Simulation summary

Task: estimate the r2SCAN+U result for Sr2FeGaO5 in Cmc21 (at 300 K).
Answer: frequency below which phonons contribute 50% of κL 57 cm^-1 and frequency below which phonons contribute 90% of κL 200 cm^-1

Task: estimate the DFT (r2SCAN) result for Sn₃PS₄F₃ in R3, No. 146.
Answer: highest longitudinal piezoelectric constant e 0.66 C/m2, abs(dh) 14.4 pC/N, effective g33 along the optimum direction 329 mV m/N, maximum thickness-mode electromechanical coupling coefficient k_t² 17.3 %, square of the largest thickness-shear coupling factor k 21.4 % and maximum e31,f of a clamped film 0.54 C/m2